1. a-InGaZnO4 (cooling rate 270 K/ps), In atom (bonded to 6 O; 3.21 Å from the defect) at an O vacancy holding two H (charge +2; as one H on metal and a hydroxyl; the missing O was bonded to 1 In, 1 Ga and 2 Zn; nearest metals Ga at 1.8 Å, In at 2.1 Å, Zn at 2.4 Å, Zn at 2.5 Å and In at 3.5 Å): DFT-r2SCAN (remark: not checked against measurements; a learned potential made the glass; without the cell's charged background, about 0.2 eV higher per unit of positive charge; with the core hole its sign may differ) initial-state In 1s core-level binding energy shift relative to the In average in the defect-free film -0.02 eV, initial-state In 1s core-level binding energy shift relative to the same atom in the defect-free structure 0.06 eV